Simulation summary

## C2H5(ads) → CH3(ads) + CH2(ads) on Mo(321)
harmonic transition-state theory on r2SCAN+rVV10//rev-vdW-DF2 results
remark: the same calculation in rev-vdW-DF2 missed its lab check on barriers
log10(k_f/s⁻¹) at 200 °C: -0.7
log10(k_f/s⁻¹) at 300 °C: 1.8
log10(k_f/s⁻¹) at 400 °C: 3.5
log10(k_rev/s⁻¹) at 300 °C, per site at unit coverages: -3.2

## an adlayer of atomic O on Ni-terminated δ-Ni2Si(100) (axes b < a < c), 1.05 nm² cell
rev-vdW-DF2 results
remark: the surface itself rearranges; may be far too high, as forms that rebuild the surface were set aside
work function at a coverage of 12.4 per nm²: 6.74 eV
mean Bader charge per adsorbate at 12.4 per nm²: -1.36 e
work function at a coverage of 13.4 per nm²: 7.05 eV
mean Bader charge per adsorbate at 13.4 per nm²: -1.35 e

## transition state of the gas-phase reaction Al(CH3CH(CH3)O)(CH3)2 + cyclo[OSiH2OSiH2OSiH2] → Al(OSiH2OSiH2OSiH2CH3)(CH3CH(CH3)O)(CH3), singlet path; second reactant: a molecular model of a siloxane ring of three Si; surface modeled: silica
ωB97X-D3(BJ) results
imag. freq. (abs. value): 173 cm-1
internuclear distance R(Al–Si) of the additional bond between the two reactant fragments: 2.83 Å
Mayer bond order for the additional inter-reactant Al-Si bond: 0.13
net charge of the first reactant fragment from Hirshfeld population analysis: 0.08 e

## H–N bond scission in adsorbed NH to give adatoms on carbon-precovered Rh(111) (4.0 C atoms/nm²), surface cell area 1.01 nm²
rev-vdW-DF2 results
remark: this method missed its lab check on clean surfaces' barriers
reverse activation barrier from the separately adsorbed products: 0.85 eV
ΔΔE_TS (covered − clean, each vs. gas phase): 0.36 eV

## monoclinic (P21/c) Hf0.5Zr0.5O2 with Ca on 6.25% of the cation sites and Nb on 12.5% of the cation sites, stress-free, one quasi-random Hf13Zr13Nb4Ca2O64 cell
DFT-PBEsol results
tr(ε^S)/3 (static, relative): 20.8
ε_min^S (static, smallest principal value): 16.7
intermediate principal clamped static permittivity ε^S: 21.7
ε_max^S (static, largest principal value): 23.9

## a free-standing (210) film of 19 cation layers cut from rock salt (Fm-3m) MgO, bare
r2SCAN+rVV10 results
remark: this method missed its lab check
expansion (+) or contraction (−) of the 7–8 cation layer spacing relative to bulk (numbering starts at the outermost layer, both faces averaged): 0.0 %
expansion (+) or contraction (−) of the 8–9 cation layer spacing relative to bulk (numbering starts at the outermost layer, both faces averaged): -0.3 %
expansion (+) or contraction (−) of the 9–10 cation layer spacing relative to bulk (numbering starts at the outermost layer, both faces averaged): 0.1 %

## polar orthorhombic (Pca21) Hf0.5Zr0.5O2 with Si on 3.12% of the cation sites, stress-free, one quasi-random Zr16Hf15SiO64 cell, single domain, axis 1 the long one and 3 along the polarization as counted from fluorite
DFT-HSE06 results
remark: not checked against measurements
piezoelectric charge constant d33: -1.0 pm/V
piezoelectric charge constant d31: -4.3 pm/V
piezoelectric charge constant d32: -2.0 pm/V
piezoelectric charge constant d15: -3.0 pm/V
piezoelectric charge constant d24: 7.2 pm/V
effective piezoelectric coefficient d33,f of a clamped film along c: -2.86 pm/V

## an SnS-type monolayer of SnS, at +1% biaxial strain, relaxed from a polar start
DFT-PBEsol results
remark: not checked against measurements
2D stress in the armchair direction (tensile positive): 0.44 N/m
zigzag 2D stress σ_zig (positive = tensile): 0.63 N/m

## CH3CHCHC(CH3)O adsorbed on Al/Ir-terminated IrAl(110)
RPBE//rev-vdW-DF2 results
remark: the same calculation in rev-vdW-DF2 missed its lab check
adsorption energy E_ads (negative = bound): -0.39 eV
formation energy w.r.t. CH4(g) + H2O(g) + H2(g): 5.57 eV

## Al8Mo3 (C2/m), 0.2 at.% excess Al, cell with β = 101°
PBEsol + dilute-defect thermodynamics results
remark: the same calculation in r2SCAN missed its lab check on diffusion in compounds
effective activation energy of Al vacancy diffusion along the c axis at 300 °C (formation + migration): 3.64 eV
E_a,eff for Al_i-mediated diffusion along [001] at 300 °C (formation + migration): 4.57 eV

## the reactant complex of the gas-phase abstraction Ni(tmeda)Cl2 + H → Ni(CH3N(CH2)CH2CH2N(CH3)CH3)Cl2 + H2, doublet; tmeda: tetramethylethylenediamine
ωB97M-V//ωB97X-D3(BJ) results
remark: not checked against measurements
298 K enthalpy referenced to the isolated reactants: -101.7 kJ mol⁻¹

## short-circuited VN(111)/Hf0.5Zr0.5O2(111)/VN(111) capacitor with a ferroelectric Pca2_1 film and V-terminated electrodes, 6 cation planes thick, ordered alloy, rock-salt VN strained to fit the film, abrupt single-domain model, polarization counted from cubic fluorite, at the interface that the polarization points toward
r2SCAN+rVV10 results
remark: not checked against measurements; the electrode is strained by up to 6.9%; an electrode reconstructed
interfacial O–V contact density (O in the film, V in the electrode): 19.9 per nm²
minimum d(O–V) across the interface (film O, electrode V): 1.97 Å
mean interfacial bond length between film O and electrode V: 2.06 Å
interfacial Hf–V contact density (Hf in the film, V in the electrode): 15.5 per nm²
minimum d(Hf–V) across the interface (film Hf, electrode V): 2.72 Å
mean interfacial bond length between film Hf and electrode V: 3.33 Å

## HCOOH/RuO2(110), clean surface, coverage 0.85 per nm², reacted: split into CHO2 (on Ru) and H (on O), 1 O-H bond opened
vdW-DF2 results
remark: the same calculation in r2SCAN+rVV10 missed its lab check; other products may be lower
reactive adsorption energy relative to the gas-phase molecule (negative = exothermic): -2.29 eV

## sinoite (Si2N2O), silicon-site phosphorus, charge -2, spin 1/2, about C1 symmetry, nucleus: Si with 1 O at 1.63 Å and 3 N at 1.72 to 1.76 Å, 3.13 Å from the atom with the most spin
DFT-HSE06 results
remark: this charge is never the stable one
spin-up minus spin-down electron count in the atom's Voronoi cell: 0.006 electrons
N_s↑ − N_s↓ in the atom's PAW sphere: 0.001 electrons
site-projected net spin of p character (PAW sphere): 0.002 electrons
N_d↑ − N_d↓ in the atom's PAW sphere: 0.002 electrons

## Co (0001), bare, tricarbonyl(trimethylenemethane)ruthenium adsorbed on a full inhibitor layer of acetylacetone (enol) (bound by Hacac → C5H7O2* + ½ H2; 2.7 per nm²), 1.47 nm² supercell
rev-vdW-DF2//r2SCAN+rVV10 results
remark: not checked against measurements
adsorption energy of the intact molecule, negative when bound: -0.44 eV

## MoCp adsorbed on Mo/Si-terminated tetragonal MoSi2(110)
rev-vdW-DF2 results
shortest Mo–Si bond length between adsorbate and surface: 2.37 Å
nearest-neighbor distance from adsorbate Mo to surface Mo: 2.50 Å
longest Mo–C bond in the adsorbed species: 2.38 Å
longest C-C bond length in the adsorbate: 1.43 Å

## In-Ga-Zn oxide (amorphous, 3:1:1 metal atomic ratio), 13 O atoms (those within 4 Å of the defect) at an O vacancy (charge +2; the missing O was bonded to 2 In and 2 Zn; nearest metals Zn at 2.2 Å, Zn at 2.7 Å, In at 2.9 Å, Ga at 3.1 Å and Ga at 3.1 Å)
DFT-r2SCAN results
remark: not checked against measurements; a learned potential made the glass; without the cell's charged background, about 0.2 eV higher per unit of positive charge
mean initial-state O 1s core-level shift (CLS) in binding energy vs. the same atoms without the defect: 0.13 eV

## gas-phase reaction Zr(NMe2)(OMe)3 → ZrH(OMe)3 + MeN=CH2
transition-state theory on PBE0-D3(BJ) results
remark: not checked against measurements; the saddle lies below the separated products
log10 of the high-pressure-limit unimolecular rate constant k∞ in s⁻¹ at 200 °C: -7.1
log10 of the high-pressure-limit unimolecular rate constant k∞ in s⁻¹ at 300 °C: -3.6
log10 of the high-pressure-limit unimolecular rate constant k∞ in s⁻¹ at 400 °C: -1.1

## Ni–Ge pair (neutral atoms, isolated), lowest potential curve found, separated-atom asymptote set to zero
scalar-relativistic ωB97M-V results
remark: not checked against measurements
interatomic potential at 1.2 Å: 34.40 eV
interatomic potential at 1.3 Å: 20.45 eV
interatomic potential at 1.4 Å: 11.58 eV
interatomic potential at 1.5 Å: 6.033 eV
interatomic potential at 1.6 Å: 2.575 eV
interatomic potential at 1.8 Å: -0.755 eV

## Na_i in amorphous LaAlO3, q = +1 e, Fermi level in mid-gap, arithmetic mean over the global-minimum sites of the cells
DD-PBE0 on r2SCAN geometries results
remark: not checked against measurements; a learned potential made the glass
incorporation energy relative to an isolated Na atom: -2.15 eV

## O1 Zn1, oxygen-site selenium, charge +1, spin 1/2, about C1 symmetry, nucleus: O with 4 Zn at 1.95 to 1.99 Å, 3.27 Å from the atom with the most spin
DFT-HSE06 results
¹⁷O A-tensor eigenvalue of smallest magnitude: -2.08 MHz
principal component of A(¹⁷O) with the second-largest magnitude: -2.21 MHz
principal component of A(¹⁷O) with the largest absolute value: -35.4 MHz
core-polarisation term of the isotropic ¹⁷O HFCC: 9.63 MHz

## Ce-doped polar orthorhombic ZrO2 (Pca2₁) with Ce on 18.8% of cation sites, zero pressure, one Zr26Ce6O64 SQS
r2SCAN+rVV10 results
a lattice parameter: 5.318 Å
b-axis lattice parameter: 5.146 Å
cell length c: 5.167 Å

## an isolated pair of neutral S and W atoms, lowest electronic state found, spin-unrestricted
scalar-relativistic Hartree-Fock results
remark: unlike r2SCAN's
2M_S at R = 0.4 Å: 2
2M_S at R = 0.6 Å: 2
2M_S at R = 0.8 Å: 2
2M_S at R = 0.9 Å: 2
2M_S at R = 1.1 Å: 2
2M_S at R = 1.2 Å: 6

## dried a-SiO2 surface (strained, exposed Si, 1.4 free OH nm⁻²), band of the O-H stretch of OH bonded to Si (one mode per cell) at the reacting site before the step O-H* + SiMe3(NMe2) → O-SiMe3* + HNMe2, cell area 1.5 nm²
DFT-PBEsol results
remark: not checked against measurements; one small patch, and a learned potential made the glass
per-cell infrared absorption intensity for light polarized normal to the surface: 6.5 km/mol

## C1 Ta1 (Fm-3m, No. 225), vacancy-mediated migration of lithium, occupying the Ta lattice site, associated with a missing Ta atom
PBEsol on r2SCAN geometries results
remark: the same calculation in r2SCAN missed its lab check; the lowest pair isn't fully relaxed; may not be converged with the cell's size
Q at fixed vacancy concentration: 5.10 eV

## amorphous InGaZnO4, O atom (bonded to 3 In and 1 Zn at 2.02 to 2.27 Å), pristine, quenched model 2
HSE06 on r2SCAN geometries results
remark: such values missed their lab check; a learned potential made the glass
C_Q(¹⁷O): 0.57 MHz

## 2H-MoS2 (P63/mmc) containing 2.3×10²¹ cm⁻³ substitutional Re_Mo defects (12.5% of Mo sites), bulk layered host at its undoped r2SCAN+rVV10 lattice constants, regularly spaced neutral dopants, without spin-orbit effects
r2SCAN on r2SCAN+rVV10 geometries results
remark: the same calculation in HSE06 missed its lab check
rigid-band conductivity effective mass of the pure host at the same free-electron density: 0.809 mₑ
ħω_p (unscreened, undoped host in the RBA, equal electron density): 1.98 eV

## tetragonal WSi2 (I4/mmm)
optB88-vdW//rev-vdW-DF2 results
formation enthalpy: -0.18 eV atom⁻¹
experiment: formation enthalpy -91.8 kJ/mol, or -0.317 eV/atom

## 4H-SiC (P63mc), Ti on Si's site next to a vacancy of Si, 4H polytype, charge -3, spin 1/2, on the hexagonal site of Si and the quasi-cubic site of Si, about C1 symmetry, nucleus: Ti with 4 C at 1.85 to 2.19 Å, part of the defect, 4.32 Å from the atom with the most spin
PBEsol on HSE06 geometries results
remark: not checked against measurements
nuclear quadrupole coupling constant C_Q of ⁴⁷Ti: -50.7 MHz

## H atom transfer from adsorbed CH2NH to the Si-terminated CoSi2(111) surface, leaving CHNH*
r2SCAN+rVV10//rev-vdW-DF2 results
remark: the same calculation in rev-vdW-DF2 missed its lab check
activation energy from the adsorbed reactant: 0.94 eV
apparent activation barrier, referenced to the gas-phase reactant: -0.96 eV

## the first intermediate in the aqueous cleavage of the Ge-Si bond of GeH(SiH3)(OH)-SiH3 (a cluster model of SiGe) by OH⁻, 3 further explicit waters, etchant at 1 mol/L, associative path; at this point: adduct
ωB97M-V/SMD//B3LYP-D4 results
WBI(Ge–Si_leaving): 0.96
IAO net charge q(Ge) of the central atom: 0.50 e
charge of the departing Si atom in the intrinsic atomic orbital basis: 0.41 e

## Ga1 N1, gallium-site technetium, minimum-energy configuration at every charge state
DFT-HSE06 results
remark: not checked against measurements
minimum eigenvalue of the elastic dipole tensor P(q = +1), electron chemical potential at the VBM (positive for a defect that expands the host): 0.8 eV
intermediate principal value of the elastic dipole tensor (positive = expansive) for charge state +1, Fermi level at the VBM: 5.3 eV
highest principal component of the elastic dipole tensor, P_max (charge state +1, Fermi level at the valence band maximum, positive for expansion of the host): 6.7 eV